Q: What does transition-state theory on rev-vdW-DF2//r2SCAN+rVV10 give for the reaction [C5H7O2]* + Ru(cymene)(chd) → [C5H7O2]Ru(cymene)* + chd (Ru(cymene)(chd) = (1,3-cyclohexadiene)(p-cymene)ruthenium) at a full inhibitor layer of acetylacetone (enol) (bound by Hacac + NH2* → C5H7O2* + NH3; 3.4 per nm²) on amorphous Si3N4 surface with 4.3 NH2 nm⁻² and 4.3 NH nm⁻² (1.16 nm² supercell, gas pressure 10 Pa) (remark: not checked against measurements; its edge-sharing tetrahedra may be unusually reactive; no saddle was found; one patch of a glass that a learned potential made; the products lie above the transition state; the slab has a lower form; with estimated vibrations)?
A: The log10 of the net rate per site in s⁻¹ at 150 °C, for this reaction in the absence of competing ones is -24.6, the log10 of the net rate per site in s⁻¹ at 250 °C, for this reaction in the absence of competing ones is -19.9 and the log10 of the net rate per site in s⁻¹ at 350 °C, for this reaction in the absence of competing ones is -16.7.

Task: estimate the PBEsol on r2SCAN geometries result for interstitial In (In_{i}) diffusion in WSi2 [No. 139] (remark: not checked against measurements; may not be converged with the cell's size; a lower, disordered structure isn't counted).
Answer: solution energy at the highest saddle point, relative to bulk In 10.19 eV